Calculated properties

Q: What does optB88-vdW//rev-vdW-DF2 give for the reaction ScCp3* → Sc(cyclo[CCHCHCHCH])Cp2* + H* on Al/Sc-terminated Al3Sc(111) precovered with 6.9 H per nm² (surface cell area 2.03 nm²) (remark: the same calculation in rev-vdW-DF2 missed its lab check on clean surfaces' barriers; the surface itself rearranges; the search may have missed a lower arrangement of the layer; any barrier to entering the layer is left out; only an estimate, as no saddle converged)?
A: The TS energy vs. gas-phase reactant is -0.50 eV.

Task: estimate the RPBE//rev-vdW-DF2 result for SiH2I2 adsorbed on the silicon-terminated (112) face of tetragonal WSi2 already covered with 12.9 oxygen atoms per square nanometer (surface cell area 1.24 nm²) (remark: the same calculation in rev-vdW-DF2 missed its lab check on clean surfaces; the surface itself rearranges; it may split as it lands; may include a further rebuilding of the surface).
Answer: adsorption energy ΔE_ads (exothermic negative) 0.32 eV